{"compound": "monoclinic HfO2", "space_group": "P21/c", "system": "interstitial H next to interstitial H, charge 0, C1 symmetry, local vibrational mode: the 4th highest of 4, mainly a rattling of the whole H2 molecule", "method": "DFT (r2SCAN)", "fractional contribution to the mode's kinetic energy from the defect's other hydrogen atom": 0.57, "fractional contribution of one of the defect's two hydrogen atoms to the kinetic energy of the mode": 0.37}